According to vdW-DF, the (11-20) Ni2SnSb surface [P-6m2] (film thickness 5.9 Å) has a computed bandgap of 0.00 eV.

At the HSE06 level, Lu4SnGe3O14 [R-3m] shows a computed bandgap of 4.96 eV.

According to PBEsol, Ru3CoAl4 [Fmmm] has a computed bandgap of 0.00 eV.

According to PBEsol, a (001) slab of MnBiSe2Br (~13 Å thick, outermost Bi replaced by In) has a computed bandgap of 0.00 eV.

At the MS2 level, the (010) ordered Mg0.5Cd0.5S surface [Pmmn] (film thickness 10.6 Å) shows a computed bandgap of 1.83 eV.

At the r2SCAN level, Cd4ZnHgSe5Te [Cm] shows a computed bandgap of 0.52 eV.

At the HSEsol level, Hf8Co4SnSb3 [Cm] shows a computed bandgap of 0.00 eV.

At the HSE06 level, the (11-20) BaAuGe surface [P-6m2] (film thickness 6.7 Å) shows a computed bandgap of 0.00 eV.